Computed values

RPBE gives Hf2ZrTiSi4 (Pm) (+1.6% biaxial strain in the (010) plane, other dimensions held) a density of states within about 0.2 eV of the Fermi level of 0.281 states/eV per atom.
r²SCAN+rVV10 gives trigonal NiTe2 (nickel ditelluride) (No. 164) (on the lattice of PtTe2) a density of states within about 0.2 eV of the Fermi level of 0.516 states/eV per atom and a mean Fermi velocity of 5.108 10⁵ m/s.
LDA gives orthorhombic CdGaCu (No. 47) a density of states within about 0.2 eV of the Fermi level of 0.317 states/eV per atom and a mean Fermi velocity of 10.41 10⁵ m/s.
optB88-vdW gives monoclinic Ni2PtCoSi4 (No. 6) (-2% uniaxial strain along [001]) a density of states within about 0.2 eV of the Fermi level of 0.279 states/eV per atom.
rev-vdW-DF2 predicts that tetragonal Al6Cu2Pt (No. 139) (at 3 GPa) has a density of states within about 0.2 eV of the Fermi level of 0.290 states/eV per atom.
PBEsol gives antiperovskite InLa3C a density of states within about 0.2 eV of the Fermi level of 0.730 states/eV per atom.
r2SCAN gives WNiAl2 (Fm-3m) (on the lattice of NbNiAl2) a density of states within about 0.2 eV of the Fermi level of 0.803 states/eV per atom, a mean Fermi velocity of 3.833 10⁵ m/s and a largest spin moment on one atom of 0.000 μB.
PBE predicts that CsCl-type RuTi (at 5 GPa) has a density of states within about 0.2 eV of the Fermi level of 0.256 states/eV per atom and a mean Fermi velocity of 7.459 10⁵ m/s.
LDA gives Ta2V3Mo3 (Pmm2) a density of states within about 0.2 eV of the Fermi level of 1.043 states/eV per atom.
RPBE gives trigonal Pb3Sn2Si3 (No. 156) a density of states within about 0.2 eV of the Fermi level of 0.152 states/eV per atom.
PW91 predicts that trigonal AlCuCo2 (No. 156) has a density of states within about 0.2 eV of the Fermi level of 0.855 states/eV per atom, a mean Fermi velocity of 2.703 10⁵ m/s, a spin polarisation near the Fermi level of -57.37 % and a largest spin moment on one atom of 1.754 μB.
LDA predicts that trigonal Sn4C3Ge (No. 156) (-1.5% uniaxial strain along [0001]) has a density of states within about 0.2 eV of the Fermi level of 0.191 states/eV per atom.
PBE gives RuCoNi (P3m1) a density of states within about 0.2 eV of the Fermi level of 1.415 states/eV per atom, a mean Fermi velocity of 3.007 10⁵ m/s, a spin polarisation near the Fermi level of -19.60 % and a largest spin moment on one atom of 1.362 μB.
LDA gives cubic Nb (niobium metal) (No. 229) a density of states within about 0.2 eV of the Fermi level of 1.451 states/eV per atom and a mean Fermi velocity of 5.831 10⁵ m/s.
r2SCAN predicts that orthorhombic NbTiO4 (No. 65) has a density of states within about 0.2 eV of the Fermi level of 0.548 states/eV per atom.
GFN1-xTB (tight binding) gives SnSi3C2Ge2 (P3m1) a density of states within about 0.2 eV of the Fermi level of 0.268 states/eV per atom.
r2SCAN gives hexagonal close-packed titanium (-0.8% biaxial strain in the (0001) plane) a density of states within about 0.2 eV of the Fermi level of 0.895 states/eV per atom, a mean Fermi velocity of 3.145 10⁵ m/s, an energy relative to the unstrained cell of 1.616 meV/atom and a mean in-plane stress, positive in tension of -1.833 GPa.
r2SCAN gives BaCaSb4 (Pm) (-0.8% biaxial strain in the (001) plane) a density of states within about 0.2 eV of the Fermi level of 0.174 states/eV per atom.
LDA predicts that orthorhombic CuGaO2 (copper gallium oxide) (No. 36) (remark: doubtful) has a density of states within about 0.2 eV of the Fermi level of 0.153 states/eV per atom.
r2SCAN predicts that tetragonal Al4La (No. 139) (on the lattice of SrAl4) has a density of states within about 0.2 eV of the Fermi level of 0.495 states/eV per atom.
vdW-DF-cx predicts that cubic ZnNi4Zr (No. 216) (+1.6% biaxial strain in the (110) plane) has a density of states within about 0.2 eV of the Fermi level of 0.636 states/eV per atom, an energy relative to the unstrained cell of 6.848 meV/atom and a mean in-plane stress, positive in tension of 5.241 GPa.
r2SCAN gives tetragonal MoBaO2S (No. 123) (on the lattice of SrMoO2S) a density of states within about 0.2 eV of the Fermi level of 0.458 states/eV per atom.
LDA gives cubic NiRu7 (No. 229) a density of states within about 0.2 eV of the Fermi level of 2.128 states/eV per atom.
r2SCAN gives cubic Ga2PdLi (No. 225) (at 5 GPa) a density of states within about 0.2 eV of the Fermi level of 0.203 states/eV per atom, a mean Fermi velocity of 11.43 10⁵ m/s, a shear modulus (Hill average) of 37.20 GPa, a Young's modulus (Hill average) of 101.2 GPa, an elastic constant C11 of 133.4 GPa and an elastic constant C12 of 114.3 GPa.
SCAN gives orthorhombic AgNb (No. 65) a density of states within about 0.2 eV of the Fermi level of 0.708 states/eV per atom and a mean Fermi velocity of 5.766 10⁵ m/s.
LDA predicts that PdZn (R-3m) has a density of states within about 0.2 eV of the Fermi level of 0.374 states/eV per atom.
r2SCAN gives tetragonal Cd2SnZnO4 (No. 107) (on the lattice of ZnSnGe2O4) a density of states within about 0.2 eV of the Fermi level of 0.176 states/eV per atom.
PBE predicts that orthorhombic In3AuNi2 (No. 65) has a density of states within about 0.2 eV of the Fermi level of 0.522 states/eV per atom.
PBEsol gives tetragonal SiSn (No. 119) (at 6 GPa) a density of states within about 0.2 eV of the Fermi level of 0.378 states/eV per atom and a mean Fermi velocity of 12.82 10⁵ m/s.
WC predicts that hexagonal CuLi4AsF3 (No. 191) has a density of states within about 0.2 eV of the Fermi level of 0.453 states/eV per atom.
PBE predicts that Ba2PbSnO6 (P4/mmm) (remark: doubtful) has a density of states within about 0.2 eV of the Fermi level of 0.059 states/eV per atom.
PBE gives Ta (Im-3m) a density of states within about 0.2 eV of the Fermi level of 1.355 states/eV per atom, a mean Fermi velocity of 5.841 10⁵ m/s, a Drude plasma energy (mean over directions) of 8.685 eV and a resistivity times mean free path, ρλ (mean over directions) of 4.303 10⁻¹⁶ Ω m². As measured, Ta (Im-3m) has a plasma energy of 6.2 eV.